Computed values

Compound  Symmetry  Method  Result
hexagonal LaSeF (lanthanum fluoride selenide)  P6_3/mmc  r2SCAN+rVV10  formation energy -3.25 eV/atom
tetragonal YPt2Si2  P4/nmm  DFT (r2SCAN)  colour CIELAB (L*) 71; colour CIELAB (a*) 0.00; colour CIELAB (b*) 6; colour CIELAB (C*) 6
orthorhombic La2Ni4In5  Fmmm  DFT (r2SCAN)  electrons per atom (filled shells, In 5s) 1.1; band centre from the Fermi level (filled shells, In 5s) -5.86 eV; electrons per atom (filled shells, In 5p) 2.2; band centre from the Fermi level (filled shells, In 5p) -2.88 eV
orthorhombic KLuNiO3  Cmcm  hybrid DFT (HSE06)  sizes of the largest moments within atomic spheres (Ni) 1.57 μB
Ca2BiRhO6  P21/c  DFT (r2SCAN)  energy above hull 37 meV/atom; cohesive energy 4.82 eV/atom; density 6.49 g/cm³; formation energy with spin-orbit coupling -1.887 eV/atom
Sr3ZnGa2  Cmmm  DFT (r2SCAN)  states at the Fermi level per eV per atom of its element (Sr 4d) 0.50; states at the Fermi level per eV per atom of its element (Zn 3d) 0.005; states at the Fermi level per eV per atom of its element (Ga 4s) 0.031; states at the Fermi level per eV per atom of its element (Ga 4p) 0.73
orthorhombic Ca5Ga2P6  Pbam  hybrid DFT (HSE06)  theoretical least direct gap 0.94 eV; theoretical band gap with spin-orbit coupling 0.95 eV
cubic TiMnNiGa  F-43m  DFT (r2SCAN)  interband ε2 (3 eV) 15; interband ε2 (5 eV) 9.6